DFT results

Ca-Al-Zn compound CaAl3Zn (I4mm) / r²SCAN / volume: 19.7 Å³/atom